{"compound": "wurtzite GaN", "space_group": "P63mc", "system": "interstitial H, in its lowest form at each charge", "method": "HSE06", "remark": "not checked against measurements", "relaxation volume in charge state -1 with the Fermi level at the valence band maximum [Å3]": 3.9, "relaxation volume for q = -1, E_F at the CBM [Å3]": -2.2, "change in formation energy per unit tensile biaxial strain in the (001) plane for charge state -1 with the Fermi level at the valence band maximum [meV/%]": -15, "first derivative of the defect formation energy with respect to tensile strain, [100] uniaxial stress, q = -1, Fermi level pinned at the top of the valence band [meV/%]": -5}
{"compound": "4H-SiC", "space_group": "No. 186", "system": "O_{C}-V_{Si}, ground-state configuration in each charge state", "method": "DD-r2SCAN", "remark": "not checked against measurements", "relaxation volume in charge state 0 [Å3]": -0.9, "formation energy sensitivity to equibiaxial tensile strain in the (001) plane for the defect with charge 0, ∂E_form/∂ε [meV/%]": -17, "dE_f/dε for uniaxial stress ∥ [100] (ε > 0 in tension, q = 0, min. over orientations) [meV/%]": -33, "strain derivative of the defect formation energy for uniaxial stress along [100] (tensile strain positive), charge state 0, maximum over defect orientations [meV/%]": 46}
{"compound": "beta-Si3N4", "space_group": "No. 176", "system": "P_{Si}-H_{i}, ground-state configuration in each charge state", "method": "HSE06", "remark": "not checked against measurements", "relaxation volume in charge state -2 with the Fermi level at the valence band maximum [Å3]": 6.7, "relaxation volume for q = -2, E_F at the CBM [Å3]": 2.3, "change in formation energy per unit tensile biaxial strain in the (001) plane for charge state -2 with the Fermi level at the valence band maximum [meV/%]": -126, "dE_f/dε for uniaxial stress ∥ [100] (ε > 0 in tension, q = -2, E_F = E_VBM, min. over orientations) [meV/%]": -71, "formation energy change per unit tensile strain under [100] uniaxial stress, highest value over orientations, q = -2, E_F at the valence band maximum [meV/%]": 22}
{"compound": "W", "space_group": "No. 229", "system": "Mo_{W} center", "method": "RPBE", "remark": "the same calculation in PBEsol missed its lab check", "defect relaxation volume [Å3]": -0.3, "dE_f/dε for biaxial strain in the (110) plane, tension positive [meV/%]": 7, "formation energy change per unit tensile strain under [100] uniaxial stress [meV/%]": 3}
{"compound": "cuprite Cu2O", "system": "N_{O}-H_{i}, ground-state configuration in each charge state", "method": "DD-r2SCAN", "remark": "not checked against measurements", "relaxation volume in charge state 0 [Å3]": 1.1, "min. slope of formation energy vs. (001) biaxial tensile strain across orientational variants of the defect, charge 0 [meV/%]": -23, "max. slope of formation energy vs. (001) biaxial tensile strain across orientational variants of the defect, charge 0 [meV/%]": 9, "dE_f/dε for uniaxial stress ∥ [110] (ε > 0 in tension, q = 0, min. over orientations) [meV/%]": -20, "strain derivative of the defect formation energy for uniaxial stress along [110] (tensile strain positive), charge state 0, maximum over defect orientations [meV/%]": 11}
{"compound": "MgO", "space_group": "No. 225", "system": "As_{i} center, lowest-energy state along the hop path", "method": "HSE06", "remark": "not checked against measurements", "relaxation volume in charge state -1 with the Fermi level at the valence band maximum [Å3]": 40.4, "relaxation volume for q = -1, E_F at the CBM [Å3]": 30.1}
{"compound": "TiSi", "space_group": "No. 62", "system": "O_{i} center", "method": "r2SCAN", "relaxation volume in a 192-site supercell [Å3]": 10.5, "separation between the defect atom and its nearest Si neighbour [Å]": 1.69, "Bader charge of the O defect atom [e]": -1.58}
{"compound": "Al2Ti", "space_group": "No. 65", "system": "substitutional Cl (Cl_Ti) in the off-centre configuration, a < b setting", "method": "r2SCAN", "relaxation volume in a 216-site supercell [Å3]": 6.2, "separation between the defect atom and its nearest Ti neighbour [Å]": 2.47, "Δr(Cl), displacement of the defect atom from the site centre [Å]": 0.79, "Bader charge of the Cl defect atom [e]": -1.11}
{"compound": "Al3Ti", "space_group": "No. 139", "system": "Al_{i} center, D0₂₂ phase", "method": "r2SCAN", "remark": "a host atom left its site as it relaxed", "relaxation volume in a 256-site supercell [Å3]": 22.5, "separation between the defect atom and its nearest Al neighbour [Å]": 2.32}
{"compound": "fcc Au", "system": "vanadium on a lattice site complexed with a vacancy, lowest-energy state along the hop path", "method": "r2SCAN", "remark": "a doubtful electronic state; the same calculation in PBEsol missed its lab check", "defect relaxation volume [Å3]": -9.5}
{"compound": "α-quartz SiO2", "space_group": "P3221", "system": "Bi on Si's site, in its lowest form at each charge", "method": "r2SCAN", "remark": "not checked against measurements", "relaxation volume in charge state 0 [Å3]": 21.5}
{"compound": "zinc-blende AlAs", "space_group": "F-43m", "system": "interstitial N, in the lowest form on its migration path", "method": "HSE06", "remark": "not checked against measurements", "relaxation volume in charge state -1 with the Fermi level at the valence band maximum [Å3]": 9.2, "relaxation volume for q = -1, E_F at the CBM [Å3]": 12.5}